PBEsol-1/2 run on BeSnSb2 [I-42d] finished: Eg^dir − Eg (PBEsol-1/2) = 0.19 eV
PBEsol-1/2 run on Sr3Ga2N4 [Pnna] finished: Eg^dir − Eg (PBEsol-1/2) = 0.04 eV